We ran r2SCAN on delafossite AgRhO2 in R-3m and found that its enthalpy of formation is -0.72 eV atom⁻¹.
We ran r2SCAN on trigonal AuSnNb2S4 in P-3m1, #164 and found that its Sn-site V_zz is 15.8 ×10²¹ V/m², its tin electric field gradient (EFG) asymmetry parameter is 0.00, its Nb-site V_zz is -5.28 ×10²¹ V/m², its niobium electric field gradient (EFG) asymmetry parameter is 0.00, its modulus of the niobium nuclear quadrupole coupling e²Qq/h is 40.9 MHz and its highest nuclear quadrupole resonance frequency of niobium is 6.82 MHz.
When monoclinic Cs4YF7 in C2/m, #12 is calculated with r2SCAN, the shortest Y–F bond length is 2.15 angstrom and the shortest Cs–F bond length is 2.87 angstrom.
When monoclinic C12H16S2 in Pc, #7 is calculated with HSE06, the calculated electronic band gap is 4.60 eV.
When monoclinic TiTeS in P21/m, #11 is calculated with r2SCAN+rVV10, the interband ε_2 at 0.5 eV is 17, the interband ε_2 at 0.75 eV is 27, the interband ε_2 at 1 eV is 20, the interband ε_2 at 1.25 eV is 17, the interband ε_2 at 1.5 eV is 19 and the interband ε_2 at 2 eV is 9.1.
When ZrTa2AlC2 in P63/mmc is calculated with r2SCAN, the interband ε_2 at 3 eV is 17 and the interband ε_2 at 5 eV is 9.9.
When triclinic V3OF11 in P-1, #2 is calculated with HSE06, the max. abs. magnetic moment per V atom (within atomic spheres) is 0.75 μ_B.
When hexagonal NbAu2 in P6/mmm, #191 is calculated with r2SCAN, the optical reflectivity R at 450 nm is 56 %, the optical reflectivity R at 550 nm is 64 %, the optical reflectivity R at 633 nm is 66 % and the optical reflectivity R at 650 nm is 66 %.
We ran r2SCAN on rhombohedral Y8NSe4S3 in R-3m, #166 and found that its cell volume per atom is 21.8 Å3/atom.
In experiments on Ni2GeO4 (Fd-3m), the longitudinal speed of sound is 7.14 km/s (spinel, polycrystal) and the transverse speed of sound is 3.93 km/s (spinel, polycrystal). When spinel Ni2GeO4 is calculated with r2SCAN+U, the B/G is 2.27, the longitudinal acoustic velocity is 7.39 km/s, the sound velocity v_T (shear mode) is 3.89 km/s, the average sound velocity is 4.35 km/s, the Debye temperature θ_D is 602 K and the lower limit of lattice thermal conductivity is 1.8 W/(m·K).
We ran r2SCAN+rVV10 on monoclinic C10H10FeN12O2 in P21/c, #14 and found that its calculated min. direct gap is 1.20 eV.
We ran r2SCAN on tetragonal LiAgF5 in I-4, #82 and found that its cell volume per atom is 12.7 Å3/atom.
We ran r2SCAN on cubic HfZr3N in Pm-3m, #221 and found that its density of states at the Fermi energy is 0.87 per eV per atom.
When rhombohedral NaZr4S8 in R-3m, #166 is calculated with r2SCAN+rVV10, the shortest Zr–S bond length is 2.57 angstrom and the shortest Na–S bond length is 2.79 angstrom.
We ran r2SCAN on tetragonal W2Ir3Ga in P4/mmm, #123 and found that its 5d orbital population per W atom (occupied states) is 4.9, its W 5d-band center vs. E_F (occupied states) is -3.46 eV, its 5d orbital population per Ir atom (occupied states) is 7.9, its Ir 5d-band center vs. E_F (occupied states) is -3.74 eV, its 4s orbital population per Ga atom (occupied states) is 1.0 and its Ga 4s-band center vs. E_F (occupied states) is -8.48 eV.
We ran r2SCAN+rVV10 shifted to the HSE06 gap on cubic CsAt in Pm-3m, #221 and found that its threshold energy for direct absorption of 10 per micrometer is 4.64 eV, its α_dir(589 nm) is 0.00 per μm and its limiting efficiency of a 0.5-micrometre-thick solar cell based on the direct absorption spectrum is 0.0 %.